When the reaction HCO* → CH* + O* on Ir(211) is calculated with harmonic transition-state theory on optB88-vdW//rev-vdW-DF2 (remark: the same calculation in rev-vdW-DF2 missed its lab check on barriers), the log10 of the forward rate constant in s⁻¹ (200 °C) is 0.8, the log10 of the forward rate constant in s⁻¹ (300 °C) is 2.8, the log10 of the forward rate constant in s⁻¹ (400 °C) is 4.2 and the log10 of the backward rate constant in s⁻¹ (300 °C, per site at unit coverages) is -0.2.

We ran r2SCAN+rVV10 on one Cl2 molecule in densified amorphous SiO2 network (lowest-energy site in one cell, centered 2.18 Å from the nearest atom of the pristine glass, shortest contact Cl–O 2.44 Å) (remark: not checked against measurements; the glass is a bond-switching model; for the intact gas, which may also react with the glass) and found that its solution energy (from the free gas, negative if bound) is 0.86 eV and its zero-point correction to the solution energy is 0.05 eV.

We ran transition-state theory on r2SCAN+rVV10 on the reaction O-H* + SiMe2(NMe2)2 → O-SiMe2(NMe2)* + HNMe2 (SiMe2(NMe2)2 = bis(dimethylamino)dimethylsilane) on Cu native-oxide surrogate, Cu2O(100) with 5.6 bridging OH per square nanometer (1.43 nm² surface unit cell, gas-phase pressure of 10 Pa) (remark: not checked against measurements) and found that its Arrhenius activation energy of desorption of the gaseous product (250 °C) is 0.34 eV, its log10 of the prefactor of desorption of the gaseous product in s⁻¹ (250 °C) is 15.8 and its log10 of the rate constant of desorption of the gaseous product in s⁻¹ (250 °C) is 12.5.

When Ta in Im-3m (in biaxial tension in (111), equal strains in the plane, free along its normal) is calculated with r2SCAN (remark: not checked against measurements; approximate; only a few wavevectors were tested), the true stress at the first instability (by a soft phonon) is 13.5 GPa and the engineering biaxial strain at the first instability is 6.5 %.

When the band of the Ge-N stretch of NH2 bonded to Ge (mixed with the wag of NH2 bonded to Ge; the lower in wavenumber of 2 such; one mode per cell) at the reacting site after the step NH3(g) → NH2* + H* (at the two atoms of one dimer (bare Ge and bare Ge)) on Si(001)-(2×1) surface terminated with hydrogen except at the reaction site (cell covering 2.4 square nanometres) is calculated with r2SCAN+rVV10 (remark: the product may have lower forms), the mean length of the stretching bonds is 1.862 Å, the Cartesian force constant between the bond's two atoms (along the bond) is 16.0 eV/Å² and the share of the named motion in the band is 52 %.

We ran LAK on r2SCAN geometries on an O atom (bonded to 1 In, 2 Ga and 1 Zn; 4.00 Å from the defect) at interstitial H (charge -1; as a hydroxyl; nearest metals Zn at 2.2 Å, In at 2.6 Å, Ga at 2.6 Å, In at 2.7 Å and In at 2.8 Å) in melt-quenched amorphous InGaZnO4 (quench rate 3 K/ps) (remark: such values missed their lab check; a learned potential made the glass; metals trap two of the electrons, and in HSE06 such forms are almost never as stable as charge +1; includes a lasting rearrangement of the glass) and found that its quadrupole coupling C_Q of ¹⁷O is -2.04 MHz.

We ran optB88-vdW on rev-vdW-DF2 geometries on an ordered monolayer of the amine C18H39N (R-NH2 → RNH2*, R = octadecyl) on bare (100)-oriented TiN surface (4.48 molecules/nm², 2 per cell) (remark: this kind of calculation missed its lab check; such changes were mostly too negative; noisy by about 0.05 eV) and found that its change in work function on coating is -1.64 eV.

We ran B3LYP-D4/C-PCM with 12 explicit outer waters on Ce(SO4)2(H2O)6⁻ (aq) (tricapped trigonal prismatic, doublet, ligand bound by 3 sulfuryl O; ligand, in any protonation state: sulfate) and found that its mean bond length from Ce to the ligand's sulfuryl O is 2.566 Å, its mean bond length from Ce to water is 2.616 Å, its number of hydrogen bonds donated to the outer waters is 8 and its number of hydrogen bonds accepted from the outer waters is 9.

When the conversion of adsorbed RuCl4 and adsorbed hydrogen into adsorbed RuCl3 and adsorbed HCl on Ru(0001) is calculated with harmonic transition-state theory on r2SCAN+rVV10//rev-vdW-DF2 (remark: the same calculation in rev-vdW-DF2 missed its lab check on barriers; probably too high; only an estimate, as no saddle converged), the log10 of the forward rate constant in s⁻¹ (200 °C, per site at unit coverages) is -8.0, the log10 of the forward rate constant in s⁻¹ (300 °C, per site at unit coverages) is -3.7 and the log10 of the forward rate constant in s⁻¹ (400 °C, per site at unit coverages) is -0.6.

We ran r2SCAN on an O atom (bonded to 3 In and 1 Zn; 2.90 Å from the defect) at an O vacancy (charge 0; the missing O was bonded to 2 In and 2 Zn; nearest metals In at 1.8 Å, Zn at 2.0 Å, Zn at 2.1 Å, In at 2.4 Å and Zn at 3.2 Å) in amorphous InGaZnO_x (In/Ga/Zn molar ratio 3/1/1) (remark: not checked against measurements; a learned potential made the glass; with the core hole its sign may differ) and found that its initial-state O 1s binding-energy shift (relative to its element's mean in the defect-free film) is 0.26 eV and its initial-state O 1s binding-energy shift (relative to the same atom without the defect) is 0.14 eV.

When the gas-phase insertion WO2Cl2 + SiH2 → WO2(SiH2Cl)Cl is calculated with ωB97X-D3(BJ), the W-Cl distance (broken bond, in the product) is 3.61 Å, the W-Cl Mayer bond order (broken bond, in the product) is 0.05, the W-Si distance (new bond in the product) is 2.55 Å, the W-Si Mayer bond order (new bond in the product) is 0.90, the Si-Cl distance (new bond in the product) is 2.06 Å and the Si-Cl Mayer bond order (new bond in the product) is 1.12.

We ran binary-encounter-Bethe (BEB) theory on Hartree-Fock orbitals with an ωB97M-V threshold on gaseous Me2S (name: dimethyl sulfide) (remark: not checked against measurements) and found that its total electron-impact ionization cross section at 70 eV is 9.73 Å², its total electron-impact ionization cross section at 100 eV is 9.29 Å², its total electron-impact ionization cross section at 200 eV is 7.15 Å², its total electron-impact ionization cross section at 500 eV is 4.09 Å² and its total electron-impact ionization cross section at 1000 eV is 2.45 Å².

We ran r2SCAN on ZnO in P63mc (wurtzite structure, in tension along [10-10], other stresses relaxed) and found that its distance between the Zn-O neighbours that the load stretches most (at 0% tensile strain) is 1.973 Å, its distance between the Zn-O neighbours that the load stretches most (at 1% tensile strain) is 1.975 Å, its distance between the Zn-O neighbours that the load stretches most (at 2.5% tensile strain) is 1.978 Å, its distance between the Zn-O neighbours that the load stretches most (at 5% tensile strain) is 1.985 Å, its distance between the Zn-O neighbours that the load stretches most (at 7.5% tensile strain) is 1.995 Å and its distance between the Zn-O neighbours that the load stretches most (at 10% tensile strain) is 2.007 Å.

We ran RPBE on N segregated to the coincidence interface between Ru(0001) and Si-terminated 3C-SiC(111) (one impurity atom per 0.76 nm², near-coincidence match of 4:3 surface cells, in-plane rotation 30°, misfit accommodated by straining SiC 1.4% and 1.4%) (remark: the same calculation in r2SCAN missed its lab check; an idealized interface, with no sites tried inside the SiC) and found that its Rice-Wang change in the work of separation per solute atom (negative if embrittling) (solute on the Ru fracture surface) is -1.23 eV.

When lone silver adatom on suspended monolayer 1H-WS2 with one oxygen dopant replacing an S atom of the upper face is calculated with rev-vdW-DF2 on r2SCAN+rVV10 geometries (remark: the same calculation in r2SCAN+rVV10 missed its lab check), the binding energy (at its deepest site, against the free atom, positive if bound) is 0.58 eV, the energy relative to the free atom (at the transition state for passing through) is 6.66 eV, the energy relative to an adatom on the pristine sheet (at its deepest site) is 0.00 eV and the energy relative to an adatom on the pristine sheet (at the transition state for passing through) is 7.24 eV.

When the gas-phase reaction SiH3(NEt2) → SiH4 + EtN=CHMe is calculated with PBE0-D3(BJ), the magnitude of the transition state's imaginary frequency is 859 cm-1, the C-H distance in the transition state (breaking bond) is 1.959 Å, the Si-N distance in the transition state (breaking bond) is 1.828 Å and the Si-H distance in the transition state (forming bond) is 1.750 Å.

We ran r2SCAN + a Boltzmann size-effect model on Li2PtGa in F-43m ((111) top surface, current in that plane and perpendicular to [10-1], single crystal with fully diffuse surfaces) (remark: not checked against measurements; its bulk resistivity comes from a calculation that missed its lab check) and found that its square-wire resistivity at 295 K (5 nm wide) is 24.9 μΩ cm, its square-wire resistivity at 295 K (10 nm wide) is 16.5 μΩ cm and its square-wire resistivity at 295 K (20 nm wide) is 12.3 μΩ cm.

We ran HSE06 on an O atom (bonded to 2 Si at 1.61 Å with an angle of 131°; 2.9 Å into the amorphous SiO2 from the SiO2/HfO2 interface nearest the channel's lower face) in a stack of HfO2/SiO2 on Si(001) (model 2) (remark: one small model of the interface) and found that its intrinsic-atomic-orbital (IAO) charge of O (ground state) is -0.92 e.

We ran r2SCAN+rVV10 on Ge at the Al position (Ge_{Al}) in aluminium antimonide (AlSb) in F-43m (remark: this charge state isn't settled) and found that its distance from the Ge atom to its nearest neighbour, Sb (charge 0) is 2.71 Å, its displacement of the Ge atom from the lattice site (charge 0) is 0.04 Å, its distance from the Ge atom to its nearest neighbour, Sb (charge -1) is 2.72 Å and its displacement of the Ge atom from the lattice site (charge -1) is 1.78 Å.

We ran HSE06 on near-interfacial V_O in an amorphous SiO2/InGaZnO4 bilayer, both layers amorphous (interface 1, depth 1.6 Å into a-SiO2, CN(Si) = 2, CN(Zn) = 1) (remark: one site in one model) and found that its net spin moment (charge state +2) is 0.00 μB and its shortest distance across the vacancy, Si-Zn (charge state +2) is 2.85 Å.

We ran ωB97M-V//PBE0-D3(BJ) on the gas-phase reaction CoCp(chd) + H2 → CoH(chd) + CpH (chd: 1,3-cyclohexadiene) (remark: not checked against measurements; unsure, as CCSD(T) disagrees) and found that its reaction enthalpy at 298 K is 183.2 kJ/mol, its Gibbs energy of reaction at 298 K and 1 bar is 158 kJ/mol, its Gibbs energy of reaction at 500 K and 1 bar is 141 kJ/mol and its Gibbs energy of reaction at 700 K and 1 bar is 125 kJ/mol.

We ran r2SCAN+rVV10 on O-adsorbed Pt(111) (θ = 11.2 O/nm², initially adsorbate-free surface) (simulation cell with a 0.80 nm² cross-section parallel to the surface) (remark: a rebuilt layer, which a real surface needn't reach; from a provisional projection; r2SCAN+rVV10's magnetism here may be an artefact) and found that its mean O-Pt ICOHP (added O bonded to 3 Pt) is -3.37 eV and its mean O-Pt bond order ICOBI (added O bonded to 3 Pt) is 0.44.

When an O atom (bonded to 3 Hf at 2.02 to 2.11 Å; 2.0 Å from the defect's centre; 3.4 Å into the amorphous HfO2 from the interface) at an O vacancy (charge +1; spin moment 1 μB; 2.7 Å into the amorphous HfO2 from the interface) in a stack of amorphous HfO2 on amorphous SiO2 is calculated with HSE06 (remark: one small model of the interface; includes a wider rearrangement of the stack), the intrinsic-atomic-orbital (IAO) charge of O (ground state) is -0.73 e.

We ran LAK on r2SCAN geometries on an O atom (bonded to 4 Zn at 1.97 to 2.04 Å) in amorphous InGaZnO_x (In/Ga/Zn molar ratio 1/3/6) (quenched, defect-free, sample ID 1) (remark: such values missed their lab check; a learned potential made the glass) and found that its quadrupole coupling C_Q of ¹⁷O is 3.51 MHz.